With DFT (r2SCAN), we obtain for O5Sc2Sr2 (Pnna, #52) a crystal density of 4.54 g/cm³, a formation energy ΔEcp relative to the most competing phases of 118 meV per atom and a cohesion energy of 6.25 eV/atom.
Calculations on manganese monogermanide (MnGe) (P4/mmm, #123) with DFT (r2SCAN) yield a crystal density of 6.92 g/cm³, a formation energy ΔEcp relative to the most competing phases of 126 meV per atom, a cohesion energy of 3.58 eV/atom and a density of states at the Fermi level of 0.55 per eV per atom.
With DFT (r2SCAN), we obtain for N4Y5 (P-3m1, #164) (treated as non-magnetic) a crystal density of 5.57 g/cm³, a cohesion energy of 6.15 eV/atom and a density of states at the Fermi level of 0.209 per eV per atom.
With DFT (r2SCAN), we obtain for B4OsTc (P-6m2, #187) a crystal density of 10.24 g/cm³, a formation energy ΔEcp relative to the most competing phases of -33 meV per atom, a cohesion energy of 6.91 eV/atom and a density of states at the Fermi level of 0.14 per eV per atom.
Calculations on CrRuTe3 (P2/m, #10) with r2SCAN+rVV10 yield a crystal density of 7.63 g/cm³, a formation energy ΔEcp relative to the most competing phases of 84 meV per atom, a cohesion energy of 3.93 eV/atom and a density of states at the Fermi level of 0.16 per eV per atom.
Calculations on stannous chloride (SnCl2) (Fm-3m, #225) with DFT (r2SCAN) yield a crystal density of 3.82 g/cm³, a formation energy ΔEcp relative to the most competing phases of 69 meV per atom and a cohesion energy of 3.03 eV/atom. When SnCl2 (Pnma) is measured, the density is 3.951 g/cm³ and the cohesive energy is 870.6 kJ/mol, or 3.008 eV per atom (enthalpy of atomisation at 298.15 K).
With r2SCAN+rVV10, we obtain for 2H-tantalum disulfide a crystal density of 6.96 g/cm³ and a density of states at the Fermi level of 0.565 per eV per atom. When TaS2 (P63/mmc) is measured, the density is 6.86 g/cm³ (hexagonal).
Calculations on C4CuTa5 (P63/mmc, #194) with DFT (r2SCAN) yield a crystal density of 13.85 g/cm³, a formation energy ΔEcp relative to the most competing phases of 113 meV per atom, a cohesion energy of 7.94 eV/atom and a density of states at the Fermi level of 0.43 per eV per atom.
With DFT (r2SCAN), we obtain for CoMnSi4Y4 (P21/m, #11) a crystal density of 4.94 g/cm³, a formation energy ΔEcp relative to the most competing phases of 14 meV per atom, a cohesion energy of 5.08 eV/atom and a density of states at the Fermi level of 0.41 per eV per atom.
With r2SCAN+rVV10, we obtain for BiIrO6Sc (P321, #150) a crystal density of 7.85 g/cm³, a formation energy ΔEcp relative to the most competing phases of 18 meV per atom and a cohesion energy of 5.30 eV/atom.
Calculations on ZnGaPO (Pca21) with r2SCAN+rVV10 yield a crystal density of 4.89 g/cm³, a formation energy ΔEcp relative to the most competing phases of 125 meV per atom and a cohesion energy of 3.77 eV/atom.
Calculations on FeSb4Ti (P4/nbm, #125) with DFT (r2SCAN) yield a crystal density of 7.65 g/cm³, a formation energy ΔEcp relative to the most competing phases of 153 meV per atom and a cohesion energy of 3.31 eV/atom.